tetragonal MoGe2, element: Ge; PBEsol, harmonic; PBEsol frequency of the lowest zone-center optical mode (imaginary given as negative) 191 cm^-1; PBEsol wavenumber of the highest mode at q = 0 with no LO-TO correction 265 cm^-1; lowest phonon frequency at cell-doubling q-points (PBEsol, negative if imaginary) 132 cm^-1; largest imaginary phonon frequency from PBEsol (shown as negative, 0 if none) 0 cm^-1; PBEsol highest phonon frequency ω_max 277 cm^-1; average phonon wavenumber in GGA-PBEsol 188 cm^-1